Calculations on triclinic K2RbBr3 (P1) with DFT-HSE06 yield a D$_{calc}$ of 2.863 g/cm3, an average nearest-neighbor distance of 3.336 Å, a unit cell dimension a of 8.108 Å, a b-axis length of 8.111 Å, a c lattice constant of 8.653 Å and an average bond length from Rb to its 6 closest atoms of 3.432 Å.
With rev-vdW-DF2, we obtain for monoclinic Sb$_8$SeS$_5$Te$_6$ (Cm) a D$_{calc}$ of 5.752 g/cm3, an average nearest-neighbor distance of 2.834 Å, a unit cell dimension a of 38.76 Å, a b-axis length of 4.123 Å, a c lattice constant of 7.163 Å and an interaxial angle β in the conventional cell of 93.41 deg.
Calculations on orthorhombic ordered Al$_{0.5}$In$_{0.5}$N (Cmmm) with DFT-r2SCAN yield a D$_{calc}$ of 5.269 g/cm3, an average nearest-neighbor distance of 1.951 Å, a unit cell dimension a of 7.716 Å, a b-axis length of 8.441 Å, a c lattice constant of 3.287 Å and an average bond length from Al to its 4 closest atoms of 1.903 Å.
Calculations on trigonal BaSr$_2$RuSb$_2$O$_6$ (P3m1) with DFT-r2SCAN yield a D$_{calc}$ of 6.528 g/cm3, an average nearest-neighbor distance of 2.208 Å, a unit cell dimension a of 5.709 Å, a c lattice constant of 6.788 Å, an average bond length from Ba to its 6 closest atoms of 2.826 Å and an average bond length from Sr to its 6 closest atoms of 2.728 Å.
With DFT-r2SCAN, we obtain for monoclinic Zr$_5$TeS$_3$ (Cm) a D$_{calc}$ of 5.818 g/cm3, an average nearest-neighbor distance of 2.672 Å, a unit cell dimension a of 14.59 Å, a b-axis length of 3.630 Å, a c lattice constant of 9.954 Å and an interaxial angle β in the conventional cell of 132.6 deg.
With r2SCAN+D3(BJ), we obtain for Pt8Te7Se (R3m) a D$_{calc}$ of 11.72 g/cm3, an average nearest-neighbor distance of 2.560 Å, a unit cell dimension a of 7.862 Å, a c lattice constant of 20.11 Å, an average bond length from Te to its 3 closest atoms of 2.592 Å and an average bond length from Se to its 3 closest atoms of 2.469 Å.
Calculations on cubic Mo$_3$Ni (Pm$\bar{3}$n) with DFT-r2SCAN yield a D$_{calc}$ of 9.999 g/cm3, an average nearest-neighbor distance of 2.504 Å, a unit cell dimension a of 4.864 Å and an average bond length from Ni to its 12 closest atoms of 2.719 Å.
With DFT-HSE06, we obtain for monoclinic Cd$_3$Mg$_3$Se$_5$Te (Cm) a D$_{calc}$ of 4.495 g/cm3, an average nearest-neighbor distance of 2.610 Å, a unit cell dimension a of 14.32 Å, a b-axis length of 4.338 Å, a c lattice constant of 12.24 Å and an interaxial angle β in the conventional cell of 115.0 deg.
With DFT-r2SCAN, we obtain for W2Pt2AgAu (Imma) a D$_{calc}$ of 18.23 g/cm3, an average nearest-neighbor distance of 2.739 Å, a unit cell dimension a of 3.951 Å, a b-axis length of 3.958 Å, a c lattice constant of 24.75 Å and an average bond length from Ag to its 12 closest atoms of 2.888 Å.
With DFT-PBEsol, we obtain for NbNi4Ag (F-43m) a D$_{calc}$ of 9.844 g/cm3, an average nearest-neighbor distance of 2.485 Å, a unit cell dimension a of 6.649 Å and an average bond length from Ni to its 6 closest atoms of 2.351 Å.
With DFT-r2SCAN, we obtain for monoclinic ZnYInGeN$_4$ (C2) a D$_{calc}$ of 5.884 g/cm3, an average nearest-neighbor distance of 1.990 Å, an average bond length from Y to its 4 closest atoms of 2.227 Å and an average bond length from In to its 4 closest atoms of 2.151 Å.
Calculations on PdCu2Ag6 (Immm) with DFT-r2SCAN yield a D$_{calc}$ of 10.29 g/cm3, an average nearest-neighbor distance of 2.777 Å, a unit cell dimension a of 3.942 Å, a b-axis length of 8.469 Å, a c lattice constant of 8.511 Å and an average bond length from Cu to its 12 closest atoms of 2.804 Å.
Calculations on tetragonal La$_2$Ta$_4$SiGe$_3$C$_2$ (I4mm) with DFT-r2SCAN yield a D$_{calc}$ of 9.757 g/cm3, an average nearest-neighbor distance of 2.387 Å, a unit cell dimension a of 6.094 Å, a c lattice constant of 11.65 Å, an average bond length from Si to its 5 closest atoms of 2.638 Å and an average bond length from Ge to its 5 closest atoms of 2.692 Å.
Calculations on orthorhombic AlGa4InRb4 (Imm2) with DFT-HSE06 yield a D$_{calc}$ of 3.983 g/cm3, an average nearest-neighbor distance of 2.997 Å, a unit cell dimension a of 6.302 Å, a b-axis length of 15.57 Å, a c lattice constant of 6.479 Å and an average bond length from Al to its 4 closest atoms of 2.644 Å.
With DFT-r2SCAN, we obtain for monoclinic Al2GaInP2As2 (Cm) a D$_{calc}$ of 4.090 g/cm3, an average nearest-neighbor distance of 2.431 Å, a unit cell dimension a of 14.88 Å, a b-axis length of 3.999 Å, a c lattice constant of 6.933 Å and an interaxial angle β in the conventional cell of 117.6 deg.
Calculations on Ta2CrMo2Fe (C2/m) with DFT-PBEsol yield a D$_{calc}$ of 12.31 g/cm3, an average nearest-neighbor distance of 2.618 Å, a unit cell dimension a of 8.531 Å, a b-axis length of 5.042 Å, a c lattice constant of 5.036 Å and an interaxial angle β in the conventional cell of 124.5 deg.
Calculations on monoclinic Tl$_5$In$_3$C$_6$ (Pm) with DFT-r2SCAN yield a D$_{calc}$ of 9.220 g/cm3, an average nearest-neighbor distance of 2.279 Å, a unit cell dimension a of 6.597 Å, a b-axis length of 3.804 Å, a c lattice constant of 10.56 Å and an interaxial angle β in the conventional cell of 102.0 deg.
Calculations on monoclinic MgAl$_2$SeS$_3$ (Cm) with DFT-HSE06 yield a D$_{calc}$ of 2.647 g/cm3, an average nearest-neighbor distance of 2.311 Å, a unit cell dimension a of 7.365 Å, a b-axis length of 7.458 Å, a c lattice constant of 6.811 Å and an interaxial angle β in the conventional cell of 121.8 deg.
With DFT-r2SCAN, we obtain for monoclinic HfZr$_3$Ta$_2$W$_2$Si$_4$ (Pm) a D$_{calc}$ of 10.38 g/cm3, an average nearest-neighbor distance of 2.623 Å, a unit cell dimension a of 6.969 Å, a b-axis length of 3.563 Å, a c lattice constant of 8.338 Å and an interaxial angle β in the conventional cell of 90.01 deg.
Calculations on tetragonal Cs$_2$BaSrTe$_2$F$_2$ (P4mm) with DFT-PBEsol yield a D$_{calc}$ of 5.162 g/cm3, an average nearest-neighbor distance of 3.061 Å, a unit cell dimension a of 4.871 Å, a c lattice constant of 10.63 Å, an average bond length from Ba to its 4 closest atoms of 2.674 Å and an average bond length from Sr to its 4 closest atoms of 2.589 Å.
With DFT-PBEsol, we obtain for Sc3FeRu2Si3 (Amm2) a D$_{calc}$ of 5.965 g/cm3, an average nearest-neighbor distance of 2.498 Å, a unit cell dimension a of 3.358 Å, a b-axis length of 11.79 Å, a c lattice constant of 6.708 Å and an average bond length from Ru to its 4 closest atoms of 2.511 Å.
Calculations on monoclinic La$_5$PbSiO$_{12}$ (C2) with DFT-PBEsol yield a D$_{calc}$ of 6.486 g/cm3, an average nearest-neighbor distance of 2.126 Å, a unit cell dimension a of 12.85 Å, a b-axis length of 6.112 Å, a c lattice constant of 7.657 Å and an interaxial angle β in the conventional cell of 107.2 deg.
Calculations on La2YScO6 (P-6m2) with DFT-HSE06 yield a D$_{calc}$ of 4.321 g/cm3, an average nearest-neighbor distance of 2.261 Å, a unit cell dimension a of 6.051 Å, a c lattice constant of 6.152 Å, an average bond length from Sc to its 6 closest atoms of 2.215 Å and an average bond length from Y to its 6 closest atoms of 2.270 Å.
With DFT-r2SCAN, we obtain for orthorhombic Hf$_3$Zr$_2$TiGe$_3$ (Amm2) a D$_{calc}$ of 9.491 g/cm3, an average nearest-neighbor distance of 2.722 Å, a unit cell dimension a of 3.734 Å, a b-axis length of 12.68 Å, a c lattice constant of 7.272 Å and an average bond length from Ti to its 4 closest atoms of 2.630 Å.
With DFT-PBEsol, we obtain for monoclinic MgZnPbSnTe$_4$ (P2/m) a D$_{calc}$ of 6.830 g/cm3, an average nearest-neighbor distance of 2.966 Å, a unit cell dimension a of 7.455 Å, a b-axis length of 4.280 Å, a c lattice constant of 7.479 Å and an interaxial angle β in the conventional cell of 109.4 deg.
With DFT-r2SCAN, we obtain for Hf3TiPt6 (Amm2) a D$_{calc}$ of 17.03 g/cm3, an average nearest-neighbor distance of 2.720 Å, a unit cell dimension a of 4.846 Å, a b-axis length of 4.838 Å, a c lattice constant of 14.59 Å and an average bond length from Hf to its 14 closest atoms of 3.022 Å.
With DFT-r2SCAN, we obtain for tetragonal Cs$_2$InBr$_4$Cl (I4mm) a D$_{calc}$ of 3.752 g/cm3, an average nearest-neighbor distance of 2.867 Å, a unit cell dimension a of 7.969 Å, a c lattice constant of 10.26 Å, an average Cl nearest-neighbor distance of 2.402 Å and an average Br nearest-neighbor distance of 2.647 Å.
With DFT-PBEsol, we obtain for cubic Cu$_4$PdO$_8$ (F$\bar{4}$3m) a D$_{calc}$ of 5.695 g/cm3, an average nearest-neighbor distance of 1.954 Å, a unit cell dimension a of 8.291 Å, an average bond length from Cu to its 4 closest atoms of 1.947 Å and an average bond length from Pd to its 4 closest atoms of 1.998 Å.
Calculations on monoclinic HfZrTi$_2$S$_4$Se$_4$ (C2/m) with r2SCAN+D3(BJ) yield a D$_{calc}$ of 5.040 g/cm3, an average nearest-neighbor distance of 2.504 Å, a unit cell dimension a of 11.95 Å, a b-axis length of 7.177 Å, a c lattice constant of 8.571 Å and an interaxial angle β in the conventional cell of 133.5 deg.
Calculations on monoclinic BiSbSTeSe (Cm) with rev-vdW-DF2 yield a D$_{calc}$ of 6.457 g/cm3, an average nearest-neighbor distance of 2.818 Å, a unit cell dimension a of 19.83 Å, a b-axis length of 4.155 Å, a c lattice constant of 7.168 Å and an interaxial angle β in the conventional cell of 97.49 deg.
With DFT-r2SCAN, we obtain for monoclinic La$_8$P$_4$Se$_3$ (C2/m) a D$_{calc}$ of 5.487 g/cm3, an average nearest-neighbor distance of 2.987 Å, a unit cell dimension a of 12.10 Å, a b-axis length of 12.13 Å, a c lattice constant of 8.558 Å and an interaxial angle β in the conventional cell of 134.8 deg.
With DFT-HSE06, we obtain for vacancy-ordered double perovskite rubidium hexachlorozirconate a D$_{calc}$ of 2.838 g/cm3, an average nearest-neighbor distance of 2.732 Å, a unit cell dimension a of 10.36 Å and an average Cl nearest-neighbor distance of 2.465 Å. Experiment gives it a density of 2.94 g/cm³ (298 K) and a = 10.2 Å (K2PtCl6 type (J1_1)).